At the r2SCAN+rVV10 on rescaled rev-vdW-DF2 geometries level, near-surface O out-diffusion in W(110) (1.8 O atoms/nm², from its most stable site 2.15 to 4.3 Å deep to that on the surface) shows a ZPE-uncorrected overall barrier of 0.58 eV.